According to GGA-PBEsol, V_Si^{0} (site 4 of 6) in monoclinic ordered Sn0.3Ge0.1Si0.6 (#8) (30-atom cell, from the pure elements) (remark: doubtful) has an E_f of 1.24 eV.

At the r²SCAN level, monoclinic Ta2NbNi3Al6 (#8) shows an a-axis lattice constant of 10.16 Å, a lattice parameter b of 2.870 Å and a c of 12.69 Å.

At the MS2 level, Ca4InSnGe4 (P4/m) shows a density of electronic states g(E) within roughly 0.4 eV on either side of the Fermi level of 0.400 states/eV per atom.

According to r2SCAN+SOC, a neutral Pb vacancy in CaPtPb2O6 (Cmmm) (30-atom cell) has a density of electronic states g(E) within roughly 0.4 eV on either side of the Fermi level of 0.409 states/eV per atom.

According to GGA-PBEsol, La_Pd^{0} (5-fold site) in tetragonal La2Pd3AlSi4 (#115) (30-atom cell) has a density of electronic states g(E) within roughly 0.4 eV on either side of the Fermi level of 0.411 states/eV per atom.

At the DFT-LDA level, monoclinic NbMoCr3C2 (#8) (remark: doubtful: it includes the strain energy of another functional's geometry) shows a heat of formation of -0.18 eV per atom.

At the SOGGA level, Y2Ta3NbGe4 (C222) (remark: doubtful: it includes the strain energy of another functional's geometry) shows an YTa2Ge2–YNb2Ge2 mixing energy (I4/mmm endmembers as reference) of -0.029 meV atom⁻¹.

According to PBEsol+DMFT, the (010) surface of BaSr2RhO5 (Immm) (8.9 Å film) has a maximum dynamically screened moment of a d shell in the paramagnetic state of 0.906 Bohr magnetons and a max. d-shell μ_inst of 1.582 Bohr magnetons.

At the PBEsol+D3(BJ) level, Sn_Sb in rhombohedral CdAlSbSe (#160) (1 in 16) (remark: doubtful) shows a total spin moment per cell of 0.003 Bohr magnetons and a maximum local spin moment of 0.000 Bohr magnetons.

At the PET-OMAD-S+D3(BJ) (machine-learned potential) level, monoclinic InAl5Te3Se3 (#8) shows a heat of formation of -0.39 eV per atom.

At the GGA-PBEsol level, the tetragonal Ca2Zn3(100) surface (#127) (10.6 Å film) shows a work function of 2.68 eV.

According to HSE, the orthorhombic TiAu2Zn2(110) surface (#63) (8.2 Å film) has a computed band gap of 0.00 eV.

According to GGA-PBEsol, monoclinic LaAg5Zn7 (#5) has a heat of formation of -0.11 eV per atom.

According to HSE, the anti-post-perovskite V3PN(110) surface (11.7 Å film) has a work function of 3.82 eV.

At the B1WC level, monoclinic KCNSe (#14) shows a computed largest energy gap near the Fermi level of 4.781 eV and a computed energy gap between occupied and unoccupied states of 4.781 eV.

According to HSE, a vanadium-for-Al substitution in rhombohedral BiAlO3 (25% V) has a total spin moment per cell of 2 Bohr magnetons and a maximum local spin moment of 1.880 Bohr magnetons.

According to r2SCAN-L, a two-dimensional crystal of monoclinic ScTaS4 (#10) (1 layer) has an E_vac − E_CBM of 5.84 eV.

At the r²SCAN level, the (101) surface of RuNi4Al5 (P4/m) (10.7 Å film) shows a work function of 4.54 eV.

According to r²SCAN, Ge substituting for Si in Heusler MnCo2Si (Fm-3m) (1 in 8) has a density of electronic states g(E) within roughly 0.4 eV on either side of the Fermi level of 0.314 states/eV per atom, a spin polarisation in the vicinity of the Fermi level of 81.64 %, a total spin moment per cell of 40 Bohr magnetons and a maximum local spin moment of 3.199 Bohr magnetons.

According to r²SCAN, the (110) surface of CoNiCuAl (F-43m) (7.9 Å film) (remark: doubtful: it includes the strain energy of another functional's geometry) has an E_surf of 1.83 J m-2.

At the GGA-PBEsol level, tetragonal BaScAs (#129) shows a heat of formation of -0.96 eV per atom.

At the r2SCAN+D3(BJ)-ATM level, the monoclinic LiBeN(001) surface (#14) (7.1 Å film) shows a VBM depth below vacuum of 5.00 eV.

According to r²SCAN, a neutral Ge-on-Co antisite (6-fold site) in Ti4Co7Ge3Si3 (R3m) (34-atom cell) has a density of electronic states g(E) within roughly 0.4 eV on either side of the Fermi level of 0.731 states/eV per atom.

At the rVV10 level, a two-dimensional crystal of monoclinic InSb3S6 (#11) (1 layer) shows a heat of formation of -0.32 eV per atom.